{"compound": "monoclinic ZrO2", "system": "O-site N neighboring Zr-site Hf, charge +2, spin 1/2, on the O site with 3 Zr at a mean 2.09 Å, about C1 symmetry, nucleus: Zr with 7 O at 2.07 to 2.31 Å, 3.15 Å from the atom with the most spin", "method": "r2SCAN on HSE06 geometries", "remark": "the isotropic part lacks core polarization; in a test radical the isotropic part was over 25% off the all-electron value", "⁹¹Zr dipolar hyperfine term T (A∥ = a_iso + 2T) [MHz]": -1.84}
{"compound": "4H-SiC", "system": "C interstitial neighboring a C interstitial, 4H, q = +1, Cs symmetry", "method": "PBEsol at r2SCAN's lattice", "length of the defect's shortest C-C bond [Å]": 1.337}
{"compound": "α-SnO", "space_group": "P4/nmm", "system": "Sn-site In neighboring O-site F, charge state 0", "method": "DFT (r2SCAN)", "remark": "such values missed their lab check", "O 1s initial-state CLS (binding-energy scale, perfect-crystal reference) of one atom at a distance of 2.2 Å from the defect centre [eV]": -0.18, "O 1s initial-state CLS (binding-energy scale, perfect-crystal reference) of one atom at a distance of 2.3 Å from the defect centre [eV]": -0.15, "O 1s initial-state CLS (binding-energy scale, perfect-crystal reference) of one atom at a distance of 2.9 Å from the defect centre [eV]": -0.15, "mean initial-state O 1s binding energy shift of 2 atoms at 3.5 Å from the defect centre, relative to the pristine crystal [eV]": 0.07, "O 1s initial-state CLS (binding-energy scale, perfect-crystal reference) of one atom at a distance of 4.8 Å from the defect centre [eV]": 0.14}
{"compound": "Ta-for-Co substitution at the coincidence-site-lattice interface of CoSi2(111) (Si-terminated) and TaN(0001) (WC-type, N-terminated)", "system": "0.86 nm² of interface per solute atom, surface cell ratio 7:12, relative rotation 10.9°, residual TaN strain -2.2% / -2.2%", "method": "DFT (r2SCAN)", "remark": "not checked against measurements; an idealized interface, with no sites tried inside the TaN; may depend strongly on the coverage; a lower structure may exist; the clean interface may be only metastable; the conductor would break within itself first; the fracture surfaces are metastable", "free-surface segregation energy from its most stable form, off the lattice sites beside an empty Co site, in bulk CoSi2 (negative if bound) (solute on the CoSi2 fracture surface) [eV]": -0.91}
{"compound": "[Pt(NH2OH)(H2O)3]^2+ + NH2OH <=> [Pt(NH2OH)2(H2O)2]^2+ + H2O (aqueous)", "system": "ligand, in any protonation state: hydroxylamine", "method": "ωB97M-V/SMD//B3LYP-D4 with 12 explicit outer waters", "remark": "this method missed its lab check; the method's mean absolute error on like measurements is 2.5 log units", "log10 K_assoc at T = 25 °C": 9.0, "standard Gibbs free energy of reaction at 25 °C [kJ mol⁻¹]": -51.5}
{"compound": "a-InGaZnO (In:Ga:Zn = 2:1:3)", "system": "O atom (neighbours Zn at 1.95 Å (which has 5 O), In at 2.08 Å (5 O), In at 2.10 Å (5 O); 2.4 Å from the defect) at interstitial H (charge -1; as H on metal; nearest metals In at 1.9 Å, In at 2.5 Å, In at 2.5 Å, Zn at 2.5 Å and Ga at 2.7 Å)", "method": "HSE06 ΔSCF on r2SCAN geometries", "remark": "not checked against measurements; a learned potential made the glass; usually not the lowest form at this charge; without the cell's charged background, about 0.2 eV higher per unit of positive charge", "E_B(O 1s) − ⟨E_B(O 1s, defect-free film)⟩ [eV]": -0.71}
{"compound": "wurtzite GaN", "space_group": "P63mc", "system": "Fe on Ga's site next to interstitial Be, charge 0, Cs symmetry, atom: the defect's Be, with 2 N, 1 Fe and 1 Ga as neighbours", "method": "DFT (r2SCAN)", "Einstein frequency along the stiffest axis (all other atoms fixed) [cm⁻¹]": 840, "second-highest vibrational wavenumber from the single-atom partial Hessian (all other atoms frozen) [cm⁻¹]": 677, "Einstein wavenumber along the softest principal axis (all other atoms fixed) [cm⁻¹]": 354}
{"compound": "cubic Y2O3", "space_group": "Ia-3", "system": "Hf on Y's site next to Si on Y's site, charge 0, C1 symmetry, atom: the defect's Si, with 3 O and 3 Y as neighbours", "method": "DFT (r2SCAN)", "Einstein frequency along the stiffest axis (all other atoms fixed) [cm⁻¹]": 546, "second-highest vibrational wavenumber from the single-atom partial Hessian (all other atoms frozen) [cm⁻¹]": 521, "Einstein wavenumber along the softest principal axis (all other atoms fixed) [cm⁻¹]": 458}
{"compound": "Ti_1 on Ru(10-10)", "method": "transition-state theory on PBEsol", "remark": "the same calculation in r2SCAN+rVV10 missed its lab check on barriers", "single-path hopping rate in the second most favorable direction at 25 °C [s⁻¹]": 0.00011, "single-path hopping rate in the second most favorable direction at 100 °C [s⁻¹]": 0.20, "single-path hopping rate in the second most favorable direction at 250 °C [s⁻¹]": 1100, "single-path hopping rate in the second most favorable direction at 400 °C [s⁻¹]": 120000}
{"compound": "amorphous Ga-Zn oxide (Ga:Zn = 1:1)", "system": "O atom (bonded to 1 Ga and 2 Zn; 2.89 Å from the defect) at interstitial H (charge +1; as a hydroxyl; nearest metals Zn at 2.4 Å, Zn at 2.4 Å, Zn at 2.6 Å, Ga at 2.7 Å and Zn at 2.7 Å)", "method": "DFT (r2SCAN)", "remark": "not checked against measurements; a learned potential made the glass; includes a lasting rearrangement of the glass; without the cell's charged background, about 0.2 eV higher per unit of positive charge; with the core hole its sign may differ", "ΔE_B(O 1s, initial state) with respect to the pristine-film O average [eV]": -0.25, "initial-state O 1s core-level shift (CLS) from the same atom's binding energy in the pristine structure [eV]": 0.04}
{"compound": "Cl elimination from adsorbed SiHCl3 to adsorbed SiHCl2 on Si-terminated NbSi2(10-12) already carrying 9.1 Cl/nm²", "system": "surface cell area 1.53 nm²", "method": "harmonic transition-state theory on r2SCAN+rVV10//rev-vdW-DF2", "remark": "the same calculation in rev-vdW-DF2 missed its lab check on clean surfaces' barriers; the layer has a lower arrangement that the search missed; the surface itself rearranges; counts from the reactant's rearranged layer; the top may be too high, as its layer is in a higher form than the reactant's; the search may have missed a lower arrangement of the layer; may include a further rebuilding of the surface", "log10 of the reactive uptake coefficient at 300 °C, excluding site blocking by the layer": -21.2}
{"compound": "cubic BAs", "space_group": "F-43m", "system": "Si on As's site next to a vacancy of B, in its lowest form at each charge", "method": "hybrid DFT (HSE06)", "remark": "not checked against measurements", "shift of the defect formation energy on -1.5% hydrostatic volume change, q = -1, Fermi level pinned at the valence band maximum [meV]": -54, "shift of the defect formation energy on +1.5% hydrostatic volume change, q = -1, Fermi level pinned at the valence band maximum [meV]": 40, "strain-induced change in formation energy of the defect in charge state -1 with the Fermi level at the valence band maximum, most favourable orientation, (001) biaxial strain of -2% [meV]": -497, "strain-induced change in formation energy of the defect in charge state -1 with the Fermi level at the valence band maximum, most favourable orientation, (001) biaxial strain of +2% [meV]": -257, "change in defect formation energy at -1% strain under uniaxial stress along [110] for charge state -1, most favorable orientation, Fermi level at the VBM [meV]": -176, "change in defect formation energy at +1% strain under uniaxial stress along [110] for charge state -1, most favorable orientation, Fermi level at the VBM [meV]": -107}